Computed values

## MnYSiN (P4/nmm), (100) surface plane, 5.4 Å thick
HSE06 results
calculated band gap: 0.00 eV

## BiSnCu (F4̄3m), neutral bismuth-on-copper antisite defect (BiCu), 24-atom supercell, referenced to the pure elements
vdW-DF2 results
defect formation energy: 0.61 eV

## RuY₂F₂ (I4/mmm), (100) surface plane, 3.5 Å thick
PBEsol+DMFT results
largest lasting moment of a d shell in the paramagnet: 0.065 μB
largest instantaneous moment of a d shell: 1.360 μB
mass enhancement of the quasiparticles: 1.060

## Ag₂Au₃ (P4/m)
GGA-PBEsol results
energy of formation: -0.06 eV/atom

## Ta₂Hf₂C₃ (R3m)
r2SCAN+SOC results
density of states within about 0.2 eV of the Fermi level: 0.293 states/eV per atom

## Ga₂Ge₂O₇ (C2/m)
r²SCAN results
lattice constant a: 6.118 Å
lattice constant b: 8.450 Å
lattice constant c: 4.888 Å

## TlFe₂Se₂ (I4/mmm), (100) surface plane, 3.6 Å thick
r²SCAN results
calculated band gap: 0.00 eV

## Ba2YSnO6 (Fm-3m)
AM05 results
density of states within about 0.4 eV of the Fermi level: 0.779 states/eV per atom

## NaLi2AsO4 (Pmn21), (010) surface, 10.4 Å film
HSE06 results
surface energy: 0.41 J/m2

## Ag9Ga2Sn (P4/mmm), neutral Ag vacancy (site 2 of 4), 24-atom cell
LDA results
remark: doubtful
density of states within about 0.4 eV of the Fermi level: 0.353 states/eV per atom

## Pd₂PtBa (C2/m), neutral nitrogen in an interstitial position (Nᵢ), 36-atom supercell, referenced to the pure elements
GGA-PBEsol results
defect formation energy: 1.22 eV

## Zn₆S₅Se (C2), neutral sulfur vacancy defect (VS) (site 3 of 3), periodic cell with 36 atoms
PBE0 results
calculated widest gap near the Fermi level: 3.395 eV
calculated gap between filled and empty levels: 3.395 eV

## Sc₆TeSSe (Cm)
SG4 results
density of states within about 0.4 eV of the Fermi level: 0.926 states/eV per atom

## W₃TaS₄Se₄ (Imm2), neutral selenium-on-sulfur antisite defect (SeS) (next to 1 Ta and 2 W), periodic cell with 24 atoms
r2SCAN+D3(BJ) results
mean outward shift of the defect site's first shell of neighbours: 0.047 Å
largest shift of a host atom: 0.065 Å

## Zn3Ta2O8 (C2/c), Co substituting for Zn (site 1 of 2), 1 in 6
r²SCAN results
lattice constant a: 8.889 Å
lattice constant b: 8.450 Å
lattice constant c: 9.495 Å
mean distance from the doped site to its 4 nearest neighbours: 1.955 Å
change in volume per atom: -0.131 %

## WSc₁₃Si₁₄ (C2)
r²SCAN results
density of states within about 0.4 eV of the Fermi level: 0.480 states/eV per atom

## NbTiSb (P4/nmm), (001) surface plane, 17.6 Å thick
vdW-DF3-opt2 results
work function: 4.14 eV

## CaPdBi, (110) film, about 7 Å thick, with La for the outermost Ca
r²SCAN results
work function: 3.62 eV

## Ni₉Hf₂Ca (R3̄m)
r²SCAN results
lattice constant a: 4.851 Å
lattice constant c: 23.41 Å

## TiPd2 (I4/mmm), Li substituting for Pd, 1 in 18
HSE12s results
density of states within about 0.4 eV of the Fermi level: 0.429 states/eV per atom

## OsNaOCl₄ (C2/m)
rev-vdW-DF2 results
remark: doubtful
spin polarisation near the Fermi level: -23.18 %
largest spin moment on one atom: 0.399 μB

## PtTa, (110) thin film, ~9 Å slab cut parallel to the {11-22} planes of the hexagonal parent structure
SOGGA results
calculated band gap: 0.00 eV

## ordered Mo₀.₅W₀.₅O₃ (P4mm), neutral molybdenum vacancy defect (VMo), 32-atom supercell, referenced to the pure elements
GGA-PBEsol results
remark: doubtful: the cell's symmetry or starting geometry may have kept it from a lower structure
defect formation energy: 15.57 eV

## Ni₆Pd₂Fe (C2/m)
GGA-PBEsol results
remark: without LO-TO splitting
top optical phonon: 272 cm-1

## IrAl2O6 (P42/mnm), neutral O vacancy (site 2 of 2), 36-atom cell
BLYP results
density of states within about 0.4 eV of the Fermi level: 0.450 states/eV per atom

## SrLaCoH6 (F-43m), (110) surface, 10.3 Å film
PBEsol+SOC results
net moment: 0.08 μB/atom

## Al₂Co (Fm3̄m)
GGA-PBEsol results
density of states within about 0.4 eV of the Fermi level: 0.595 states/eV per atom

## ordered Hg₀.₇₅Zn₀.₂₅Se (I4̄2m), neutral mercury vacancy defect (VHg) (site 2 of 2), 32-atom supercell, referenced to the pure elements
HSE06 results
remark: doubtful: it includes the strain energy of another functional's geometry
defect formation energy: 2.96 eV

## Mg4ScSe5 (I4/mmm)
PET-OMat-S (machine-learned potential) results
elastic constant C44: 33.33 GPa
Poisson's ratio (Hill average): 0.246
longitudinal speed of sound in a polycrystal: 5.185 km/s
transverse speed of sound in a polycrystal: 3.011 km/s
elastic Debye temperature: 360.8 K

## Mo₂TaS₃Se₃ (Cm)
r2SCAN+SOC results
density of states within about 0.4 eV of the Fermi level: 0.335 states/eV per atom

## NiMgP₂O₇ (C2), arsenic incorporated on the oxygen sublattice (AsO) (site 1 of 4), sublattice concentration 1/21
WC results
remark: doubtful: it includes the strain energy of another functional's geometry
substitution energy: 6.39 eV

## Sn₄V₆Zr (C2/m), neutral vanadium-on-tin antisite defect (10-fold site), periodic cell with 33 atoms
HSE06 results
density of states within about 0.4 eV of the Fermi level: 0.408 states/eV per atom